Calculated properties

Calculations on the band of the antisymmetric Si-Cl stretch of Cl bonded to Si (mixed with the skeletal bend at Si bonded to three Cl and O; 3 modes per cell) at the reacting site after the step Hf-O-H* + SiCl4 → Hf-O-SiCl3* + HCl (earlier: HfCl4 binds at O-H and loses Cl as HCl, then H2O replaces the grafted group's Cl with OH, releasing HCl (three times)) on α-cristobalite SiO2(101) with 4.9 single silanols per nm² (1.6 nm² cell) with rev-vdW-DF2 (remark: such values missed their lab check in r2SCAN+rVV10; the product may have lower forms) yield a harmonic wavenumber (intensity-weighted mean) of 593 cm-1.
With DD-PBE0 on HSE06 geometries, we obtain for cobalt at the hafnium position in HfZrO4 (Pc, #7) (polar orthorhombic phase, Hf and Zr in alternate (001) planes, charge -2, spin 3/2, about C1 symmetry, nucleus: Hf with 7 O at 2.04 to 2.30 Å, 3.71 Å from the atom with the most spin) (remark: hardly checked against measurements for such a metal; the isotropic part lacks core polarization) an isotropic ¹⁷⁷Hf hyperfine coupling a of 0.89 MHz and an axial ¹⁷⁷Hf hyperfine coupling b (A∥ = a + 2b) of 0.11 MHz.
Calculations on (Mg, Ti)-codoped w-GaN with Mg on 8.33% and Ti on 8.33% of cation sites ((0001) film, equibiaxial strain -2%, one SQS realization (Ga40Mg4Ti4N48), lowest unconstrained path found for polarization switching in 48 f.u.) with HSE06 on r²SCAN+rVV10 geometries (remark: not checked against measurements) yield a switching barrier of 104.9 meV per formula unit.
Calculations on B on Ga's site next to Li on Ga's site in wurtzite GaN (P63mc) (net spin 0 μB at charge 0 and 1 μB at charge -1) with HSE06 (remark: the same atoms are lower as another defect; a lower electronic state was found; one vibration describes it poorly; from an extrapolated curve; such values missed their lab check) yield a Huang Rhys factor (charge -1, from the geometry of charge 0) of 64.
Calculations on gaseous GaCl(NMe3) (name: chloro(trimethylamine)gallium) with G0W0@ωB97X-D3(BJ)//ωB97X-D3(BJ) yield a binding energy of occupied level 1 (counted from the highest, with levels of like energy grouped) of 8.4 eV.
Calculations on an ordered monolayer of the phosphonic acid C8H19O3P (R-PO(OH)2 → RPO3* + H2, R = octyl) on pristine RuAl(110) with BEEF-vdW on rev-vdW-DF2 geometries (remark: not checked against measurements; r2SCAN+rVV10's magnetism here may be an artefact; a small difference, which magnifies errors; at one density or more, the molecules pull a cation off the surface, and may etch it) yield a reaction energy per added molecule (on going from 3.19 to 3.99 per nm², negative if favourable) of 1.2 eV.
With PW6B95-D3(BJ)//ωB97X-D3(BJ), we obtain for an intermediate of the gas-phase ligand exchange TaH3Cp2 + AlH3 → TaH4Cp + AlH2Cp (2S+1 = 1, both reactant-side and product-side bonds present) (remark: not checked against measurements) an enthalpy at 298 K relative to the separated reactants of -16.3 kJ/mol.
Calculations on the reaction TaF* → Ta* + F* on Al-terminated Al3Ta(110) precovered with 9.3 C per nm² (1.4 nm² surface supercell) with r²SCAN+rVV10//rev-vdW-DF2 (remark: this method puts whole depositions too far uphill; the surface itself rearranges; the layer rearranges into a lower form than its reference; an adsorbed state may be short-lived; the layer has a lower arrangement that the search missed; the search may have missed a lower arrangement of the layer; may include a further rebuilding of the surface) yield a reaction energy (each species adsorbed separately) of -1.08 eV.
Calculations on a regular Si-Si bond with added H and F near the interface of SiO2 on Si(001) (model 3) (at a depth of 1.6 Å in the Si from interface 1) with HSE06 (remark: one site in one model; the defect moves or rebonds away from this site; its depth differs with its charge; not checked against measurements) yield a binding energy (positive if bound) relative to a free H atom and a free F atom (charge +1 before and after) of 7.36 eV.
With r²SCAN+rVV10, we obtain for the etch step H(g) → H (on its neighbour Si), with the surface's Ge-Si parted (the first reaction of H• near the Ge-Si dimer bond of (*Si)2(*SiF)GeF) on Si0.5Ge0.5(100)(2×1) with one F per dimer atom (near the site: one Si atom starts bonded to F at 1.59, Ge at 2.38, Ge at 2.39, Ge at 2.46 Å, 1.22 nm² cell) (remark: this method missed its lab check on barriers; another bond may react more easily; no saddle was found; one random arrangement of the alloy; semilocal DFT tends to lower or remove radicals' barriers) an activation barrier (from the start of the path) of 0.00 eV.
Calculations on the 12 Zn atoms in amorphous indium zinc oxide with an atomic In:Zn ratio of 5:1 (quenched sample no. 3, free of defects) with LAK on r²SCAN geometries (remark: such values missed their lab check; a learned potential made the glass) yield a mean size of the quadrupole coupling C_Q of ⁶⁷Zn (over all) of 18.5 MHz, a mean size of the quadrupole coupling C_Q of ⁶⁷Zn (over the 8 bonded to 4 O) of 20.2 MHz and a mean size of the quadrupole coupling C_Q of ⁶⁷Zn (over the 4 bonded to 5 O) of 15.2 MHz.
Calculations on vanadium (V, which isn't a vacancy) on Si's site next to interstitial F in 4H-SiC (P63mc) (4H polytype, charge -1, spin 1/2, on the hexagonal site of Si, about Cs symmetry, nucleus: V with 1 F at 1.89 Å and 4 C at 1.99 to 2.03 Å, part of the defect and with the most spin) with PBEsol on HSE06 geometries (remark: a mean over unlike nuclei or directions) yield a net spin on the atom (in its Voronoi cell) of 0.898 electrons.
Calculations on the boron interstitial in orthorhombic ZrSi2 (Cmcm, #63) (B on the Si site with the host atom pushed off it, p(B2H6) = p(H2) = 1 bar, assuming no compound formation) with RPBE on rescaled r²SCAN geometries (remark: not checked against measurements) yield a log10 of the solubility in B atoms per host atom (100 °C) of -26.1, a log10 of the solubility in B atoms per host atom (400 °C) of -12.3 and a log10 of the solubility in B atoms per host atom (800 °C) of -5.7.
Calculations on gaseous GeCl2 (name: germanium dichloride) with binary-encounter-Bethe (BEB) theory on G0W0 levels//ωB97X-D3(BJ) (remark: not checked against measurements) yield an electron-impact ionization rate coefficient (Maxwellian electrons, kT = 2 eV) of 2.6e-16 m³/s, an electron-impact ionization rate coefficient (Maxwellian electrons, kT = 3 eV) of 2.3e-15 m³/s, an electron-impact ionization rate coefficient (Maxwellian electrons, kT = 5 eV) of 1.6e-14 m³/s and an electron-impact ionization rate coefficient (Maxwellian electrons, kT = 10 eV) of 8e-14 m³/s.
Calculations on substitutional point defect Y_B in an unsupported h-BN monolayer with HSE06 (remark: such sites, shapes and spins missed their lab check) yield a net spin moment (charge +1) of 1 μB, a distance from the Y atom to its nearest neighbour, N (charge +1) of 2.07 Å, a Bader charge of the Y atom (charge +1) of 2.04 e, a net spin moment (charge 0) of 0.0 μB, a distance from the Y atom to its nearest neighbour, N (charge 0) of 2.08 Å and a Bader charge of the Y atom (charge 0) of 1.99 e.
Calculations on an O atom (bonded to 3 Ga; 2.60 Å from the defect) at an O vacancy (charge 0; the missing O was bonded to 2 In and 2 Ga; nearest metals Ga at 1.6 Å, Ga at 1.7 Å, In at 2.6 Å, In at 2.8 Å and Ga at 3.4 Å) in amorphous indium gallium oxide with an atomic In:Ga ratio of 2:1 with r2SCAN (remark: such values missed their lab check; a learned potential made the glass; includes a lasting rearrangement of the glass) yield a quadrupole coupling C_Q of ¹⁷O of 5.23 MHz and a field-gradient asymmetry η of 0.34.
With HSE06, we obtain for Hf on Al's site next to Si on Al's site in θ-Al2O3 (C2/m) (in its lowest form at each charge) (remark: the supercell may bias an open shell's anisotropy; not checked against measurements) a slope of the formation energy with tensile biaxial strain in the (001) plane (charge -1, Fermi level at the valence band top) of -128 meV/% and a slope of the formation energy with tensile strain under uniaxial stress along [100] (charge -1, Fermi level at the valence band top) of 22 meV/%.
Calculations on Ca on Ga's site next to Ge on Ga's site in beta-Ga2O3 (C2/m) (charge +1, spin 1/2, on the Ga site with 4 O at a mean 1.84 Å and the Ga site with 6 O at a mean 2.00 Å, about C1 symmetry, nucleus: O with 3 Ga at 1.85 to 1.96 Å, 2.74 Å from the atom with the most spin) with HSE06 yield a net p spin on the atom (in its PAW sphere) of 0.038 electrons.
Calculations on the gas-phase ligand exchange GeH4 + AlI3 → GeH3I + AlHI2 with PW6B95-D3(BJ)//ωB97X-D3(BJ) (remark: not checked against measurements) yield a reaction enthalpy at 298 K of 64.2 kJ/mol.
Calculations on the band of the O-H stretch of OH bonded to three La (the lower in wavenumber of 2 such; one mode per cell) at the reacting site before the step O-H* + O-HfCl3* → (O)2HfCl2* + HCl (earlier: HfCl4 binds at O-H and loses Cl as HCl) on hydroxylated (0001) face of La2O3 in the hexagonal phase with an areal density of 10.0 OH per nm² (1.2 nm² supercell) with PBEsol (remark: not checked against measurements; one of several forms of this termination) yield an infrared intensity (per cell, field normal to the surface) of 17 km/mol.
With LC-ωPBE-D3(BJ)/SMD//B3LYP-D4, we obtain for the attack of HF2⁻, accompanied by NH4⁺, that cleaves the Ge–Si bond of GeH2(OH)-SiH3 (a molecular model of SiGe) in water (3 extra explicit H2O, [preassociated etchant] = 1 M, direct route, no adduct) (remark: this method missed its lab check; ωB97M-V's barriers for Ge and SiGe are far above those from measured etch rates) a Gibbs energy barrier at 25 °C (largest rise from the reactants or any minimum reached first) of 162.8 kJ/mol and a log10 of the Eyring rate per bond in s⁻¹ (25 °C, 1 mol/L of preassociated etchant) of -15.7.
With HSE06, we obtain for N on O's site next to Nb on Hf's site in monoclinic HfO2 (P21/c) (in its lowest form at each charge) (remark: the pair may not be bound; the supercell may bias an open shell's anisotropy; not checked against measurements) a lowest principal value of the elastic dipole (positive if it expands the crystal) (charge -2, Fermi level at the valence band top) of 1.9 eV, a middle principal value of the elastic dipole (positive if it expands the crystal) (charge -2, Fermi level at the valence band top) of 2.7 eV and a highest principal value of the elastic dipole (positive if it expands the crystal) (charge -2, Fermi level at the valence band top) of 12.0 eV.
Calculations on the homogeneous gas-phase protolytic reaction between NbCl4F and HF producing NbCl3F2 and HCl with ωB97X-D3(BJ) yield an activation entropy at 298 K and 1 bar (from separated reactants, singlet path) of -138.5 J/(mol K) and a zero-point contribution to the activation enthalpy (from separated reactants, singlet path) of -3.2 kJ/mol.
Calculations on the gas-phase oxidative addition Cu(acac) + N2H4 → Cu(acac)(NH2)2 (acac: acetylacetonate) with transition-state theory with Eckart tunneling on r²SCAN-D4//ωB97X-D3(BJ) (remark: the same calculation in ωB97M-V missed its lab check on rates; spin-contaminated; may be far slower at low pressure; the pair may be trapped as a complex) yield a log10 of the rate constant in cm³ molecule⁻¹ s⁻¹ (100 °C, high-pressure limit) of -10.4, a log10 of the rate constant in cm³ molecule⁻¹ s⁻¹ (200 °C, high-pressure limit) of -11.2, a log10 of the rate constant in cm³ molecule⁻¹ s⁻¹ (300 °C, high-pressure limit) of -11.6 and a log10 of the rate constant in cm³ molecule⁻¹ s⁻¹ (400 °C, high-pressure limit) of -11.9.
With r²SCAN on HSE06 geometries, we obtain for the silicon-zirconium pair (Si_{Y}–Zr_{Y}) in cubic Y2O3 (Ia-3, #206) (charge +1, spin 1/2, on the Y site with 6 O at a mean 2.28 Å and the Y site with 6 O at a mean 2.28 Å, about C1 symmetry, nucleus: O with 3 Y at 2.25 to 2.28 Å and 1 Zr at 2.27 Å, 2.27 Å from the atom with the most spin) (remark: this charge is never the stable one; in a test radical the isotropic part was over 25% off the all-electron value) an isotropic ¹⁷O hyperfine coupling a of -16.2 MHz and an axial ¹⁷O hyperfine coupling b (A∥ = a + 2b) of -4.66 MHz.
With ωB97M-V/SMD//B3LYP-D4, we obtain for the second intermediate in the aqueous cleavage of the Ti-O bond of Ti(OH)3-OTi(OH)3 (a cluster model of TiO2) by HF2⁻ (1 further explicit water, etchant at 1 mol/L, a path on which the metal first binds the new group; at this point: with the bond whole and a new group other than water on the metal) a Ti-O Wiberg bond order (bond to the leaving group) of 0.62, an intrinsic atomic orbital charge on the central Ti of 1.48 e and an intrinsic atomic orbital charge on the leaving O of -0.78 e.
With RPBE//rev-vdW-DF2, we obtain for TiI4(ads) → TiI3(ads) + I(ads) on C54 TiSi2(111) (Si termination, N(CH3)2 precoverage 3.7 nm⁻²) (1.36 nm² surface supercell) (remark: the surface itself rearranges; the layer rearranges into a higher form than its reference, and a lower one may exist) an activation barrier from the adsorbed reactant of 3.41 eV and an energy of the transition state relative to the gas-phase reactant of 3.47 eV.
With HSE06 on r²SCAN geometries, we obtain for an In atom (with a share of the trapped electrons; neighbours O at 2.16, 2.33, 2.41 and 2.51 Å; nearest metal In at 2.86 Å; 2.0 Å from the defect) at an O vacancy holding one H (charge -1; as H on metal; the missing O was bonded to 3 In and 1 Zn; nearest metals In at 2.0 Å, In at 2.0 Å, Zn at 2.3 Å, In at 2.5 Å and In at 3.7 Å) in amorphous In-Ga-Zn oxide (In:Ga:Zn = 5:1:3) (remark: such values missed their lab check, which had only other elements; a learned potential made the glass; it may ionize in a larger cell; metals trap two of the electrons, and in HSE06 such forms are almost never as stable as charge +1) a quadrupole coupling C_Q of ¹¹⁵In of -343 MHz and a field-gradient asymmetry η of 0.56.
Calculations on a sulfur-site vacancy in zinc-blende ZnS (charge 0, atom: Zn with 3 S at 2.39 to 2.45 Å and 2 Zn at 2.89 Å, 1.8 Å from the defect) with r2SCAN (remark: the vacancy's electrons may be shared out unevenly) yield a Bader charge of Zn (ground state) of 0.64 e and a change in the Bader charge of Zn (from the perfect crystal) of -0.30 e.
Calculations on the etch step (*N)SiF3 + HF(g) + NH3(g) → *NH + NH3(g) + SiF4(g) (HF breaking the last Si-N back bond, with NH3 as the proton's relay; once the site has reacted with 2 HF; the site also has a dative bond to *NH2) on (10-10) face of beta-Si3N4 carrying 4.5 NH2 and 4.5 NH groups per square nanometer (1.32 nm² supercell) with HSE06-D3(BJ)//r²SCAN+rVV10 (remark: not checked against measurements) yield a co-adsorption energy of both molecules before reaction (negative if bound) of -1.49 eV, a reaction energy (from the separated reactants to the separated products) of -0.24 eV, a reaction energy (from the separated reactants to the adsorbed products, before desorption) of -1.88 eV and a desorption energy of both gaseous products of 1.64 eV.
Calculations on an In atom (bonded to 6 O at 2.06 to 2.47 Å) in In-Ga-Zn oxide (amorphous, 2:1:3 metal atomic ratio) (quenched sample no. 6, free of defects) with LAK on r²SCAN geometries (remark: such values missed their lab check, which had only other elements; a learned potential made the glass; the sign means little, as η is near 1) yield a quadrupole coupling C_Q of ¹¹⁵In of 357 MHz.
Calculations on the tantalum-vacancy pair (Ta_{Sn}–V_{Sn}) in tetragonal rutile SnO2 (charge -2, spin 1/2, about C1 symmetry, nucleus: Ta with 6 O at 1.82 to 2.15 Å, part of the defect, 5.03 Å from the atom with the most spin) with HSE06 yield a net spin on the atom (in its Voronoi cell) of 0.000 electrons.